{"formula": "Nb3W3Co6Pt", "sg": "#8", "xc": "DFT-PBEsol", "formation energy [eV/atom]": -0.2}
{"formula": "ZrSi5C3Ge3", "sg": "#156", "xc": "DFT-PBE", "volume [Å³/atom]": 15}